compound, system, functional, remark, transition level above valence band of amorphous Si3N4 (0/-1) [eV], transition level above valence band of amorphous Si3N4 (-1/-2) [eV]
interstitial-type O defect near the boundary of a SiO2 layer on Si3N4, "depth of 2.4 Å in amorphous Si3N4 from interface 1, 2 Si neighbor(s) in charge state 0, 2 Si neighbor(s) in charge state -2", r2SCAN meta-GGA, one site in one model; a metastable level in HSE06; the same calculation in HSE06 missed its lab check, 1.48, 0.93